Computed values

formula & symmetry & theory & reflectance (450 nm) [%] & reflectance (550 nm) [%] & reflectance (633 nm) [%] & reflectance (650 nm) [%] \\
\hline
Ca$_6$MgGa$_5$ & No. 65 & r²SCAN & 58 & 53 & 60 & 60 \\
Ba2Au3Zn4In & P-4m2 & r²SCAN & 59 & 64 & 67 & 66 \\
CaIrAl & No. 57 & r²SCAN & 49 & 52 & 52 & 52 \\
HgSbP & P3m1 & r2SCAN+rVV10 & 70 & 65 & 58 & 58 \\
La2Mg4PdCu & Amm2 & r²SCAN & 63 & 66 & 66 & 65 \\
MgIn$_3$ & No. 221 & r²SCAN & 90 & 90 & 90 & 90 \\
WMo & No. 227 & r²SCAN & 55 & 55 & 60 & 60 \\
Sr$_3$Cu$_2$P$_4$ & No. 12 & r²SCAN & 39 & 36 & 37 & 37 \\
Pt$_2$PdGa & No. 69 & r²SCAN & 56 & 65 & 64 & 63 \\
YMg$_2$Ru & No. 63 & r²SCAN & 55 & 56 & 55 & 56 \\
CrB-type MnB & - & r²SCAN & 48 & 53 & 52 & 53 \\
GdMn$_2$Ge$_2$ & No. 139 & r²SCAN & 45 & 46 & 45 & 45 \\
InNb4S8 & P63/mmc & r²SCAN & 37 & 34 & 33 & 33 \\
Mg$_8$Pd$_2$Sn & No. 44 & r²SCAN & 72 & 72 & 67 & 67 \\
LaPt3P & P4mm & r²SCAN & 47 & 50 & 55 & 57 \\
Hf5Ga2Bi & I4/mcm & r²SCAN & 42 & 45 & 47 & 47 \\
Pt$_2$RhS$_4$ & No. 74 & r²SCAN & 50 & 50 & 50 & 50 \\
AgICl & No. 12 & r2SCAN+rVV10 & 30 & 40 & 47 & 47 \\
Y2PdAg & P4/mmm & r²SCAN & 31 & 46 & 49 & 49 \\
Hf$_6$Pd$_7$Ga$_{16}$ & No. 225 & r²SCAN & 58 & 59 & 56 & 57 \\
PrSn$_2$ & No. 65 & r²SCAN & 50 & 52 & 57 & 57 \\
HfTiZn$_4$ & No. 216 & r²SCAN & 49 & 53 & 57 & 58 \\
UOs3 & Pm-3m & r²SCAN & 62 & 59 & 59 & 59 \\
Ti3C2S & P63/mmc & r²SCAN & 41 & 40 & 47 & 48 \\